At the GGA-PBEsol level, Mn₆AlGe (P6̄m2) (remark: not the ground state) shows a density of states within about 0.2 eV of the Fermi level of 1.510 states/eV per atom, a spin polarisation near the Fermi level of 56.02 %, an elastic constant C11 of 108.2 GPa, an elastic constant C12 of 360.1 GPa, an elastic constant C13 of 114.5 GPa and an elastic constant C33 of 368.3 GPa.
According to optB88-vdW, TiSi₃NbC₅ (P3m1) (-0.5% uniaxial strain along [0001]) has a density of states within about 0.2 eV of the Fermi level of 0.317 states/eV per atom.